When Cd at the (10-12)[1-210] symmetric tilt grain boundary in hcp Ti (one solute atom per 0.81 nm²) is calculated with r2SCAN meta-GGA (remark: not checked against measurements; the host has moments that may be an artifact), the surface segregation energy from a substitutional site in bulk Ti, solute at its most stable site on either fracture surface (negative if bound) is -0.91 eV.